First-principles data

Task: estimate the r2SCAN result for DyMnSi (space group No. 63).
Answer: volume 20.2 Å³ per atom

Task: estimate the r2SCAN+U+rVV10 result for FeRhO2(SO4) (space group P-1).
Answer: calculated least direct gap 1.35 eV

Task: estimate the r2SCAN+rVV10 result for ZnGa2SiS6 (space group P-4).
Answer: volume 20.8 Å³ per atom

Task: estimate the r2SCAN+rVV10 result for CoMnSe3 (space group Pca21).
Answer: density 6.49 g/cm³, energy above competing phases 124 meV/atom, cohesive energy 3.78 eV/atom and states at Fermi level 0.28 per eV per atom